DFT results

Pd(001) on Ca-ended CaSnO3(010) (orthorhombic perovskite structure) was studied in r2SCAN+rVV10 with HSE06 band edges, where its Φ<sub>Bn</sub> equals 1.18 eV.
the graphite/ML WS<sub>2</sub> junction was studied in r2SCAN+rVV10 with HSE06 band edges (remark: this method failed a lab check: a barrier's change between two contacts, against spectra), where its Φ<sub>Bn</sub> equals 0.718 eV and its Φ<sub>Bp</sub> equals 1.35 eV.
orthorhombic Pd<sub>3</sub>S(001) deposited on hexagonal AlN(11-20) was studied in r2SCAN+rVV10 with HSE06 band edges (remark: this method failed a lab check: a barrier's change between two metals on one substrate), where its Φ<sub>Bn</sub> equals 3.42 eV and its Φ<sub>Bp</sub> equals 2.23 eV.
monoclinic NbSb<sub>2</sub>(20-1) deposited on hexagonal AlN(11-20) was studied in r2SCAN+rVV10 with HSE06 band edges (remark: this method failed a lab check: a barrier's change between two metals on one substrate), where its Φ<sub>Bn</sub> equals 2.95 eV and its Φ<sub>Bp</sub> equals 2.69 eV.
Within r2SCAN with HSE06 band edges, a PdIn/ZnS(110) Schottky contact (remark: this method failed a lab check: a barrier's change between two contacts on one III–V crystal; this method failed a lab check: a barrier's change between two nitrides or other such compounds on Si or Ge) is found to have a Φ<sub>Bn</sub> of 1.50 eV and a Φ<sub>Bp</sub> of 1.86 eV.
Within r2SCAN+rVV10 with HSE06 band edges, Fm-3m YH2(111) on P-3m1 MgCl2(0001) (remark: this method failed a lab check: a barrier's change between two metals on one substrate) is found to have a Φ<sub>Bn</sub> of 0.275 eV and a Φ<sub>Bp</sub> of 6.73 eV.
the VN(100)/ML SnO junction was studied in r2SCAN+rVV10 with HSE06 band edges (remark: this method failed a lab check: a barrier's change between two contacts, against spectra), where its Φ<sub>Bn</sub> equals 1.42 eV and its Φ<sub>Bp</sub> equals 2.57 eV.
the interface between Hf(0001) and Sr-terminated SrHfO<sub>3</sub>(010) (orthorhombic perovskite structure) was studied in r2SCAN+rVV10 with HSE06 band edges, where its Φ<sub>Bn</sub> equals 1.21 eV.
Within r2SCAN+rVV10 with HSE06 band edges, bct In(101) deposited on tetragonal SnF<sub>4</sub>(001) (remark: this method failed a lab check: a barrier's change between two metals on one substrate) is found to have a Φ<sub>Bn</sub> of 0.0416 eV and a Φ<sub>Bp</sub> of 5.50 eV.
Fm-3m Co2FeAl(100) on I4/mmm Ba2SnO4(001) was studied in r2SCAN+rVV10 with HSE06 band edges (remark: this method failed a lab check: a barrier's change between two metals on one substrate), where its Φ<sub>Bn</sub> equals 0.644 eV and its Φ<sub>Bp</sub> equals 3.78 eV.
Within r2SCAN with HSE06 band edges, TiSi2 on InAlP2(110) (remark: this method failed a lab check: a barrier's change between two contacts on one III–V crystal; this method failed a lab check: a barrier's change between two nitrides or other such compounds on Si or Ge) is found to have a Φ<sub>Bn</sub> of 0.961 eV and a Φ<sub>Bp</sub> of 1.27 eV.
delafossite PtCoO<sub>2</sub>(0001) deposited on orthorhombic AlGaN<sub>2</sub>(100) [wurtzite (11-20)] was studied in r2SCAN+rVV10 with HSE06 band edges (remark: this method failed a lab check: a barrier's change between two metals on one substrate), where its Φ<sub>Bn</sub> equals 2.99 eV and its Φ<sub>Bp</sub> equals 1.39 eV.
hexagonal Nb<sub>2</sub>AlC(0001) deposited on ReO3-type ScF<sub>3</sub>(110) was studied in r2SCAN+rVV10 with HSE06 band edges (remark: this method failed a lab check: a barrier's change between two metals on one substrate), where its Φ<sub>Bn</sub> equals 2.23 eV and its Φ<sub>Bp</sub> equals 6.57 eV.
body-centered cubic Na(100) deposited on B1 NaI(100) was studied in r2SCAN+rVV10 with HSE06 band edges (remark: this method failed a lab check: a barrier's change between two metals on one substrate), where its Φ<sub>Bn</sub> equals 0.613 eV and its Φ<sub>Bp</sub> equals 3.86 eV.
Within r2SCAN+rVV10 with HSE06 band edges, tetragonal V<sub>3</sub>B<sub>2</sub>(201) deposited on orthorhombic CaSnO<sub>3</sub>(001) (remark: this method failed a lab check: a barrier's change between two metals on one substrate) is found to have a Φ<sub>Bn</sub> of 0.249 eV and a Φ<sub>Bp</sub> of 3.96 eV.
Within r2SCAN+rVV10 with HSE06 band edges, Pd(111) on LiF(001) (rock salt structure) is found to have a Φ<sub>Bn</sub> of 6.94 eV.
Within r2SCAN+rVV10 with HSE06 band edges, cubic ScAl<sub>3</sub>(111) deposited on trigonal La<sub>2</sub>O<sub>3</sub>(0001) (remark: this method failed a lab check: a barrier's change between two metals on one substrate) is found to have a Φ<sub>Bn</sub> of 1.06 eV and a Φ<sub>Bp</sub> of 4.22 eV.
a Pd/Ga<sub>2</sub>AsSb(001) Schottky contact was studied in r2SCAN with HSE06 band edges (remark: this method failed a lab check: a barrier's change between two contacts on one III–V crystal; this method failed a lab check: a barrier's change between two nitrides or other such compounds on Si or Ge), where its Φ<sub>Bn</sub> equals 0.218 eV and its Φ<sub>Bp</sub> equals 0.194 eV.
Within r2SCAN+rVV10 with HSE06 band edges, the VTe<sub>2</sub>/ML ZrS<sub>3</sub> junction (remark: this method failed a lab check: a barrier's change between two contacts, against spectra) is found to have a Φ<sub>Bn</sub> of 0.324 eV and a Φ<sub>Bp</sub> of 1.70 eV.
Pnma IrGe(011) on F-43m GaSb(110) was studied in r2SCAN+rVV10 with HSE06 band edges (remark: this method failed a lab check: a barrier's change between two metals on one substrate), where its Φ<sub>Bn</sub> equals 0.620 eV and its Φ<sub>Bp</sub> equals -0.00614 eV.
Within r2SCAN+rVV10 with HSE06 band edges, hexagonal Ho(0001) deposited on cubic SrSe(100) (remark: this method failed a lab check: a barrier's change between two metals on one substrate; 4f levels left out) is found to have a Φ<sub>Bn</sub> of 0.136 eV and a Φ<sub>Bp</sub> of 2.80 eV.
Within r2SCAN+rVV10 with HSE06 band edges, H-phase Ti<sub>2</sub>AlN(0001) deposited on tetragonal SnO(001) (remark: this method failed a lab check: a barrier's change between two metals on one substrate) is found to have a Φ<sub>Bn</sub> of -0.106 eV and a Φ<sub>Bp</sub> of 0.348 eV.
D0a Cu<sub>3</sub>Al(001) deposited on tetragonal ZnSiAs<sub>2</sub>(110) was studied in r2SCAN+rVV10 with HSE06 band edges (remark: this method failed a lab check: a barrier's change between two metals on one substrate), where its Φ<sub>Bn</sub> equals 0.967 eV and its Φ<sub>Bp</sub> equals 0.727 eV.
Within r2SCAN+rVV10 with HSE06 band edges, α-Al(111) deposited on monoclinic Te<sub>2</sub>O<sub>5</sub>(001) (remark: this method failed a lab check: a barrier's change between two metals on one substrate) is found to have a Φ<sub>Bn</sub> of 1.06 eV and a Φ<sub>Bp</sub> of 2.28 eV.
tetragonal Zr<sub>5</sub>Te<sub>4</sub>(100) deposited on cubic SrS(100), coincidence cell 2 was studied in r2SCAN+rVV10 with HSE06 band edges (remark: this method failed a lab check: a barrier's change between two metals on one substrate), where its Φ<sub>Bn</sub> equals 0.949 eV and its Φ<sub>Bp</sub> equals 2.47 eV.
Within r2SCAN+rVV10 with HSE06 band edges, D88 Ti<sub>5</sub>Si<sub>3</sub>(10-10) deposited on orthorhombic Zn<sub>2</sub>SnO<sub>4</sub>(100) [spinel (110)] (remark: this method failed a lab check: a barrier's change between two metals on one substrate) is found to have a Φ<sub>Bn</sub> of -0.240 eV and a Φ<sub>Bp</sub> of 3.06 eV.
an ErSi/AlSb(001) Schottky contact was studied in r2SCAN with HSE06 band edges (remark: this method failed a lab check: a barrier's change between two contacts on one III–V crystal; this method failed a lab check: a barrier's change between two nitrides or other such compounds on Si or Ge; 4f levels left out), where its Φ<sub>Bn</sub> equals 0.921 eV and its Φ<sub>Bp</sub> equals 0.650 eV.
monolayer WSi2N4 on Mo(111) was studied in r2SCAN+rVV10 with HSE06 band edges (remark: this method failed a lab check: a barrier's change between two contacts, against spectra), where its Φ<sub>Bn</sub> equals 0.240 eV and its Φ<sub>Bp</sub> equals 2.45 eV.
a HfC/ZnS(110) Schottky contact was studied in r2SCAN with HSE06 band edges (remark: this method failed a lab check: a barrier's change between two contacts on one III–V crystal; this method failed a lab check: a barrier's change between two nitrides or other such compounds on Si or Ge), where its Φ<sub>Bn</sub> equals 1.36 eV and its Φ<sub>Bp</sub> equals 2.00 eV.
Within r2SCAN+rVV10 with HSE06 band edges, the interface between Ti(0001) and LiF(001) (rock salt structure) is found to have a Φ<sub>Bn</sub> of 4.57 eV.
Within r2SCAN+rVV10 with HSE06 band edges, D019 Ti<sub>3</sub>Al(0001) deposited on cubic BAs(111)A, coincidence cell 3 (remark: this method failed a lab check: a barrier's change between two metals on one substrate) is found to have a Φ<sub>Bn</sub> of 0.978 eV and a Φ<sub>Bp</sub> of 0.777 eV.
Within r2SCAN+rVV10 with HSE06 band edges, cubic FeCo(110) deposited on cubic BaSnO<sub>3</sub>(100), coincidence cell 2 (remark: this method failed a lab check: a barrier's change between two metals on one substrate) is found to have a Φ<sub>Bn</sub> of -0.483 eV and a Φ<sub>Bp</sub> of 3.07 eV.